First-principles data

1. manganese cluster (n = 6) on a bare TiN(111) substrate with an titanium-terminated surface, no reaction with the surface: r2SCAN+rVV10 (remark: this method missed its lab check; a larger cell may hold a lower, longer shape; the slab's magnetism may be an artefact) energy of the heaped or upright form less the flat-lying form 1.26 eV
2. ruthenium cluster containing 5 atoms, supported on molybdenum(110), no reaction with the surface: GGA-PBEsol (remark: the same calculation in r2SCAN+rVV10 missed its lab check) energy of the heaped or upright form less the flat-lying form 1.75 eV
3. gold cluster containing 2 atoms, supported on copper(100), no reaction with the surface: GGA-PBEsol (remark: the same calculation in r2SCAN+rVV10 missed its lab check) energy of the heaped or upright form less the flat-lying form 1.81 eV
4. Ti_6 on single-layer MoS<sub>2</sub>, no reaction with the surface: GGA-PBEsol (remark: the same calculation in r2SCAN+rVV10 missed its lab check; rests on an intact structure that is metastable against reacting with the surface) energy of the heaped or upright form less the flat-lying form 0.10 eV
5. Cu_2 cluster on the clean InP(110) surface, no reaction with the surface: r2SCAN+rVV10 (remark: this method missed its lab check; rests on an intact structure that is metastable against reacting with the surface) energy of the heaped or upright form less the flat-lying form 0.94 eV
6. 2-atom Au cluster on the clean buckled-dimer Si(100)-p(2×2) surface, no reaction with the surface: HSE06+D3(BJ)//r2SCAN+rVV10 (remark: the same calculation in r2SCAN+rVV10 missed its lab check; may include a change of the surface itself; a much lower form may have been missed; the program warned about an electronic state; the heaped form may be barely stable, or a saddle) energy of the heaped or upright form less the flat-lying form 2.44 eV
7. Co_4 cluster on the clean TiC(100) surface, no reaction with the surface: RPBE (remark: the same calculation in r2SCAN+rVV10 missed its lab check; rests on an intact structure that is metastable against reacting with the surface) energy of the heaped or upright form less the flat-lying form 0.90 eV
8. Al_6 cluster on the clean GaN(10-10) surface, no reaction with the surface: rev-vdW-DF2 (remark: the same calculation in r2SCAN+rVV10 missed its lab check; a larger cell may hold a lower, longer shape; the flat form isn't level) energy of the heaped or upright form less the flat-lying form 0.94 eV
9. a 5-atom Ru cluster on hydroxylated α-Al2O3(0001), with 15.3 bridging OH per nm², unreacted with the surface: rev-vdW-DF2 (remark: the same calculation in r2SCAN+rVV10 missed its lab check; the flat form isn't level) energy of the heaped or upright form less the flat-lying form -0.94 eV
10. Ir_2 cluster on the clean NiAl(110) surface, no reaction with the surface: r2SCAN+rVV10 (remark: this method missed its lab check) energy of the heaped or upright form less the flat-lying form 2.67 eV
11. Sb_4 on clean monoclinic HfO<sub>2</sub>(-111), no reaction with the surface: rev-vdW-DF2 (remark: the same calculation in r2SCAN+rVV10 missed its lab check; the flat form isn't level) energy of the heaped or upright form less the flat-lying form -0.47 eV
12. adsorbed molybdenum cluster of 6 atoms on the clean Ta-terminated θ-TaN(0001) surface, no reaction with the surface: r2SCAN+rVV10 (remark: this method missed its lab check; a larger cell may hold a lower, longer shape; the slab's magnetism may be an artefact) energy of the heaped or upright form less the flat-lying form 0.97 eV
13. 5-atom Cu cluster on bare bixbyite In2O3(111), no reaction with the surface: rev-vdW-DF2 (remark: the same calculation in r2SCAN+rVV10 missed its lab check) energy of the heaped or upright form less the flat-lying form -0.22 eV
14. 2-atom Ag cluster on Ru(0001), with a full layer of H in fcc hollows, no reaction with the surface: GGA-PBEsol (remark: the same calculation in r2SCAN+rVV10 missed its lab check) energy of the heaped or upright form less the flat-lying form 0.95 eV
15. a 4-atom Ti cluster on bare WC(0001), ending in W, unreacted with the surface: GGA-PBEsol (remark: the same calculation in r2SCAN+rVV10 missed its lab check) energy of the heaped or upright form less the flat-lying form 2.60 eV
16. a 3-atom Rh cluster on α-cristobalite SiO2(101) with 4.9 Cl per nm², unreacted with the surface: rev-vdW-DF2 (remark: the same calculation in r2SCAN+rVV10 missed its lab check; rests on an intact structure that is metastable against reacting with the surface; the flat form may be barely stable, or a saddle; the heaped form may be barely stable, or a saddle) energy of the heaped or upright form less the flat-lying form -0.05 eV
17. a 6-atom Sn cluster on graphene, unreacted with the surface: GGA-PBEsol (remark: the same calculation in r2SCAN+rVV10 missed its lab check) energy of the heaped or upright form less the flat-lying form -1.61 eV
18. Rh_5 on single-layer WS<sub>2</sub>, no reaction with the surface: rev-vdW-DF2 (remark: the same calculation in r2SCAN+rVV10 missed its lab check; the flat form isn't level) energy of the heaped or upright form less the flat-lying form -0.64 eV
19. homoepitaxial Pt cluster of 3 atoms on Pt(111), no reaction with the surface: RPBE (remark: the same calculation in r2SCAN+rVV10 missed its lab check) energy of the heaped or upright form less the flat-lying form 0.87 eV
20. Mg_3 on single-layer WSe<sub>2</sub>, no reaction with the surface: r2SCAN+rVV10 (remark: this method missed its lab check; the program warned about an electronic state; the heaped form may be barely stable, or a saddle) energy of the heaped or upright form less the flat-lying form 0.96 eV
21. Mn_2 on monolayer h-BN, no reaction with the surface: GGA-PBEsol (remark: the same calculation in r2SCAN+rVV10 missed its lab check) energy of the heaped or upright form less the flat-lying form -0.26 eV
22. a 6-atom W cluster on bare AlN(10-10), unreacted with the surface: GGA-PBEsol (remark: the same calculation in r2SCAN+rVV10 missed its lab check; a larger cell may hold a lower, longer shape; the flat form isn't level) energy of the heaped or upright form less the flat-lying form 0.16 eV
23. palladium cluster containing 5 atoms, supported on tantalum(110), no reaction with the surface: RPBE (remark: the same calculation in r2SCAN+rVV10 missed its lab check) energy of the heaped or upright form less the flat-lying form 2.54 eV
24. Mo_6 on clean β-Mo<sub>2</sub>N(001), no reaction with the surface: RPBE (remark: the same calculation in r2SCAN+rVV10 missed its lab check) energy of the heaped or upright form less the flat-lying form 0.25 eV
25. Cu_4/4H-SiC(0001) with each topmost Si atom capped by one H, no reaction with the surface: rev-vdW-DF2 (remark: the same calculation in r2SCAN+rVV10 missed its lab check; rests on an intact structure that is metastable against reacting with the surface; the heaped form may be barely stable, or a saddle) energy of the heaped or upright form less the flat-lying form -0.32 eV
26. a 5-atom Ta cluster on Ti(0001), unreacted with the surface: GGA-PBEsol (remark: the same calculation in r2SCAN+rVV10 missed its lab check; the program warned about an electronic state; the slab's magnetism may be an artefact) energy of the heaped or upright form less the flat-lying form 1.30 eV
27. iridium cluster containing 3 atoms, supported on tungsten(110), no reaction with the surface: r2SCAN+rVV10 (remark: this method missed its lab check) energy of the heaped or upright form less the flat-lying form 2.98 eV